Within r2SCAN, CaNiRuSi2 (I-4m2) (remark: metallic, and in good metals electrons carry most of the heat) is found to have an electronic thermal conductivity by Wiedemann Franz at 300 K of 55 W/(m K), a bulk over shear modulus of 1.50, a longitudinal sound speed of 6.61 km/s, a transverse sound speed of 3.93 km/s, a mean sound speed of 4.35 km/s, a Debye temperature of 515 K and a minimum lattice thermal conductivity of 1.3 W/(m K). HfNiPdPt (Pmmm) was studied in r2SCAN (remark: metallic, and in good metals electrons carry most of the heat), where its electronic thermal conductivity by Wiedemann Franz at 300 K equals 67 W/(m K), its bulk over shear modulus equals 2.11, its longitudinal sound speed equals 4.82 km/s, its transverse sound speed equals 2.60 km/s, its mean sound speed equals 2.90 km/s, its Debye temperature equals 351 K and its minimum lattice thermal conductivity equals 0.92 W/(m K). cubic HoCu4Ag (F-43m, no. 216) was studied in r2SCAN (remark: metallic, and in good metals electrons carry most of the heat), where its electronic thermal conductivity by Wiedemann Franz at 300 K equals 27 W/(m K), its bulk over shear modulus equals 2.81, its longitudinal sound speed equals 4.26 km/s, its transverse sound speed equals 2.09 km/s, its mean sound speed equals 2.35 km/s, its Debye temperature equals 286 K and its minimum lattice thermal conductivity equals 0.79 W/(m K). hexagonal hafnium(III) nitride (HfN) (P63/mmc, no. 194) was studied in r2SCAN (remark: metallic, and in good metals electrons carry most of the heat), where its electronic thermal conductivity by Wiedemann Franz at 300 K equals 43 W/(m K), its bulk over shear modulus equals 1.62, its longitudinal sound speed equals 6.06 km/s, its transverse sound speed equals 3.53 km/s, its mean sound speed equals 3.91 km/s, its Debye temperature equals 514 K and its minimum lattice thermal conductivity equals 1.4 W/(m K). In experiments on HfN (Fm-3m), the Debye temperature is 421 K (calorimetric). tetragonal Pt5PbSi (P4/mmm, no. 123) was studied in r2SCAN (remark: metallic, and in good metals electrons carry most of the heat), where its electronic thermal conductivity by Wiedemann Franz at 300 K equals 32 W/(m K), its bulk over shear modulus equals 3.37, its longitudinal sound speed equals 4.00 km/s, its transverse sound speed equals 1.84 km/s, its mean sound speed equals 2.08 km/s, its Debye temperature equals 243 K and its minimum lattice thermal conductivity equals 0.66 W/(m K). Within r2SCAN, Ti8C4Bi (C2/m) (remark: metallic, and in good metals electrons carry most of the heat) is found to have an electronic thermal conductivity by Wiedemann Franz at 300 K of 14 W/(m K), a bulk over shear modulus of 1.93, a longitudinal sound speed of 6.59 km/s, a transverse sound speed of 3.65 km/s, a mean sound speed of 4.06 km/s, a Debye temperature of 503 K and a minimum lattice thermal conductivity of 1.3 W/(m K). MgHfZrZn (P4mm) was studied in r2SCAN (remark: metallic, and in good metals electrons carry most of the heat), where its electronic thermal conductivity by Wiedemann Franz at 300 K equals 19 W/(m K), its bulk over shear modulus equals 1.96, its longitudinal sound speed equals 4.30 km/s, its transverse sound speed equals 2.37 km/s, its mean sound speed equals 2.64 km/s, its Debye temperature equals 289 K and its minimum lattice thermal conductivity equals 0.68 W/(m K). Within r2SCAN, orthorhombic MgIrZn (Imma, no. 74) (remark: metallic, and in good metals electrons carry most of the heat) is found to have an electronic thermal conductivity by Wiedemann Franz at 300 K of 38 W/(m K), a bulk over shear modulus of 2.32, a longitudinal sound speed of 4.71 km/s, a transverse sound speed of 2.47 km/s, a mean sound speed of 2.76 km/s, a Debye temperature of 329 K and a minimum lattice thermal conductivity of 0.86 W/(m K).